First-principles data

1. zinc blende gallium arsenide in #216, complex of the Ga vacancy and B on the Ga site, charge -1, spin 1, about Cs symmetry, nucleus: As with 4 Ga at 2.45 to 2.48 Å, 4.07 Å from the atom with the most spin, mean of 2 alike: PBEsol on HSE06 geometries (remark: the isotropic part lacks core polarization; in a test radical the isotropic part was over 25% off the all-electron value) ⁷⁵As isotropic hyperfine coupling constant a$_{iso}$ 6.65 MHz, ⁷⁵As anisotropic hyperfine constant b (A∥ = a + 2b) 7.74 MHz